F3Kr (P21/c) / r2SCAN+D3(BJ) (remark: doubtful) / hole effective mass mh* harmonically averaged over directions 6.356 m₀
Al2As2GaP (Imm2), under +4.5% shear between [100] and [001] / DFT (PBEsol) / hole effective mass mh* harmonically averaged over directions 0.230 m₀ / strain energy 7.676 meV atom⁻¹ / shearing stress (τ) 2.486 GPa